SCAN gives Ag$_4$Cd$_2$SnGeS$_8$ [Pm] (at 1.5 GPa) a conduction-band effective mass of 0.15 m_e.